Task: estimate the DFT (r2SCAN) result for PtNi₅W₂ (C2) (dopant pair: middle).
Answer: d_min(Pt–Pt) 3.017 Å

Task: estimate the hybrid DFT (HSE06) result for Ge substituting for P (site 4 of 4) in Al6P4AsSb (Pm) (1 in 16).
Answer: calculated largest eigenvalue gap in the neighborhood of the Fermi level 1.100 eV and calculated energy gap between occupied and unoccupied states 0.000 eV

Task: estimate the DFT (r2SCAN) result for Hg₂Ca₃P₄ (C2/m).
Answer: mass density 5.355 g/cm³, average nearest-neighbor distance 2.629 Å, lattice parameter a 15.45 Å, unit-cell edge length b 4.260 Å, unit-cell parameter c 6.604 Å and conventional unit cell angle β 113.0 °

Task: estimate the DFT (r2SCAN) result for a molybdenum atom occupying a titanium lattice site in NiCo₃Ti₂ (R3̄m) (substituted fraction x = 1/8).
Answer: lattice parameter a 4.660 Å, unit-cell parameter c 11.91 Å, ⟨d⟩ from the doped site to its 16 NNs 2.795 Å and relative change in volume per atom 4.112 %

Task: estimate the PBEsol+DMFT result for the (10-11) surface of MgNi4P2 (R-3m) (9.7 Å film).
Answer: largest screened d-shell local moment in the paramagnetic phase 0.110 μB, max. d-shell μ_inst 0.994 μB and ratio of the quasiparticle effective mass to the band mass 1.361

Q: What does MACE-MPA-0 (machine-learned potential) give for Zr3Pt2PdAlIn2 (Amm2)?
A: The Debye temperature derived from elastic moduli is 263.3 K.

Q: What does DFT (LDA) give for a neutral arsenic-site vacancy (site 2 of 2) in Al₄GaP₂As₃ (I4̄m2) (50-site supercell, all Δμ = 0 relative to the elemental phases) (remark: doubtful: it includes the strain energy of another functional's geometry)?
A: The energy of formation is 4.0 eV.

Q: What does PET-OMAD-S (machine-learned potential) give for a neutral Li interstitial in NbW3Se5Te3 (P3m1) (36-atom cell, from the pure elements) (remark: doubtful: it includes the strain energy of another functional's geometry)?
A: The energy of formation is -1.0 eV.

Q: What does DFT (PBEsol) give for SnZn₅Ca₆ (Immm) (remark: without LO-TO splitting)?
A: The maximum zone-center phonon frequency (no LO-TO splitting) is 197 1/cm.

Q: What does DFT (PBEsol) give for the AuPt₂Ca₃ (100) surface (Cmmm) (slab thickness = 4.9 Å)?
A: The E_surf is 0.7 J m-2.

Task: estimate the HSEsol result for a neutral iron-site vacancy in Fe₃Mg₂P (R3̄m) (24-site supercell) (remark: not the ground state).
Answer: largest atomic spin magnetic moment 2.804 μB

Q: What does DFT (r2SCAN) give for a calcium atom occupying a barium lattice site (next to 12 Ag and 6 Au) in Ag₅Au₅Ba₂ (Pmmm) (substituted fraction x = 1/4)?
A: The substitution energy is 0.1 eV.

Q: What does HISS give for the PtHfGe (101̄0) surface (P6̄2m) (slab thickness = 5.8 Å) (remark: doubtful: it includes the strain energy of another functional's geometry)?
A: The E_surf is 2.4 J m-2.

Task: estimate the DFT (PBEsol) result for neutral interstitial boron in Al₃PtCa₂ (P6₃/mmc) (36-site supercell).
Answer: DOS near E_F (about ±0.4 eV) 0.359 states/eV per atom

Task: estimate the hybrid DFT (HSE06) result for Mo substituting for Au in B11 TiAu (P4/nmm) (1 in 16).
Answer: DOS near E_F (about ±0.4 eV) 0.403 states/eV per atom

Task: estimate the DFT (PBEsol) result for a neutral N vacancy (site 3 of 3) in HfZr3N2 (Cmmm) (24-atom cell).
Answer: DOS near E_F (about ±0.4 eV) 0.603 states/eV per atom

Task: estimate the MACE-MPA-0 (machine-learned potential) result for CdReMn₂Ge₂ (Cccm).
Answer: formation energy per atom 0.1 eV atom⁻¹

Task: estimate the r²SCAN+D3(BJ) result for MoWSnS₆ (Cm).
Answer: formation energy per atom -0.7 eV atom⁻¹

Q: What does DFT (PBEsol) give for the Ni₆Pd₂Fe (010) surface (C2/m) (slab thickness = 3.6 Å)?
A: The net spin moment is 0.9 μB/atom.

Task: estimate the DFT (r2SCAN) result for an yttrium atom occupying a calcium lattice site in Lu₂CaO₄ (Cmcm) (substituted fraction x = 1/4).
Answer: lattice parameter a 3.219 Å, unit-cell edge length b 10.74 Å, unit-cell parameter c 10.70 Å, ⟨d⟩ from the doped site to its 6 NNs 2.371 Å and relative change in volume per atom -0.886 %

Task: estimate the hybrid DFT (HSE06) result for a neutral yttrium-site vacancy (next to 2 As, 1 Bi and 3 Sb) in Y₆As₂Sb₃Bi (P1̄) (36-site supercell).
Answer: DOS near E_F (about ±0.4 eV) 0.231 states/eV per atom

Task: estimate the optB86b-vdW result for a platinum atom occupying a palladium lattice site (10-fold site) in ordered PdGe₀.₅Si₀.₅ (P4mm) (substituted fraction x = 1/16) (remark: doubtful: it includes the strain energy of another functional's geometry).
Answer: substitution energy -0.1 eV

Task: estimate the DFT (PBEsol) result for the PtSrSb (112̄0) surface (P6̄m2) (slab thickness = 4.5 Å).
Answer: calculated energy gap 0.0 eV

Q: What does DFT (r2SCAN) give for the (100) surface of BaAg2Al2 (P4/nmm) (6.9 Å film)?
A: The E_surf is 0.8 J m-2.

Task: estimate the MACE-MPA-0 (machine-learned potential) result for IrNb₈ (I4/mmm).
Answer: formation energy per atom -0.2 eV atom⁻¹

Task: estimate the hybrid DFT (HSE06) result for Mn₆Nb₄SiGe (P3̄m1).
Answer: net spin moment 1.6 μB/atom

Task: estimate the r²SCAN+rVV10 result for Ga substituting for Ge in Na2GeS3 (P21/c) (12.5% Ga).
Answer: total spin moment per cell 1 μB and largest atomic spin magnetic moment 0.360 μB

Task: estimate the hybrid DFT (HSE06) result for the Au₂Pd₂Mo (101̄0) surface (P3̄m1) (slab thickness = 4.8 Å).
Answer: calculated energy gap 0.0 eV

Q: What does DFT (r2SCAN) give for a neutral arsenic-site vacancy in PtLa₈As₃Te₄ (R3̄m) (32-site supercell, all Δμ = 0 relative to the elemental phases)?
A: The energy of formation is 4.4 eV.

Task: estimate the optPBE-vdW result for the AuPt₅Ca₆ (001) surface (Immm) (slab thickness = 22.0 Å).
Answer: electron work function 3.2 eV

Task: estimate the DFT (r2SCAN) result for Sr₂Mg₂SiSn (P2₁/m).
Answer: formation energy per atom -0.6 eV atom⁻¹

Q: What does hybrid DFT (HSE06) give for Si substituting for Al (5-fold site) in CaZn2Al2 (Cmme) (1 in 12)?
A: The substitution energy is -0.3 eV.